step MoF* → Mo* + F* on the Si-terminated Mo$_3$Si(110) surface with a F precoverage of 5.9 nm⁻², 1.35 nm² cell | rev-vdW-DF2 (remark: the barrier may be too high, as the path starts above the reactants' lowest state; the layer rearranges into a higher form than its reference, and a lower one may exist) | Mo-F distance in the transition state (breaking bond) 3.52 Å | magnitude of the transition state's imaginary frequency (rigid slab) 49 cm-1 | net Bader charge on the adsorbate in the transition state -0.66 e | zero-point correction to the forward barrier 0.00 eV